{"formula": "Na4Al2Sc2Te3Se5", "sg": "Cm", "xc": "vdW-DF2", "hole mass (harmonic mean over directions) [m_e]": 0.336}
{"formula": "In4Sb3P", "sg": "P-43m", "xc": "MACE-MPA-0 (machine-learned potential)", "shear modulus (Hill average) [GPa]": 17.89, "Young's modulus (Hill average) [GPa]": 47.28, "highest zone-centre vibration of the computed cell [cm⁻¹]": 271.0, "energy of mixing from InP and InSb in the F-43m structure [meV/atom]": 18.08, "Poisson's ratio (Hill average)": 0.322, "Vickers hardness (empirical estimate) [GPa]": 2.701}
{"formula": "Cu2CsCl2I(100) slab", "sg": "P21/m, No. 11", "case": "21.2 Å slab", "xc": "DFT-PBEsol", "surface energy [J/m2]": 0.13}
{"formula": "Ga2In4PAs5", "sg": "Pm, No. 6", "case": "neutral As vacancy (V_As) (site 3 of 5), supercell size: 24 atoms, reference: pure elements", "xc": "mBEEF", "remark": "doubtful: it includes the strain energy of another functional's geometry", "formation energy [eV]": 2.70}